Computed values

When a surface Mo atom (bonded to O and 10 Mo, and to O of the adsorbate; 1.1 Å below the adsorbate-free surface's top heavy atom) beside intact adsorbed EtOH on Mo(110)-(2×1) with 0.5 ML of O in threefold hollow sites (adsorbate coverage of 0.89 per nm²) is calculated with r2SCAN on r2SCAN+rVV10 geometries, the Bader atomic charge q(Mo) in the electronic ground state is 0.51 e and the Bader charge of Mo with the core hole (hole charge included) is 0.08 e.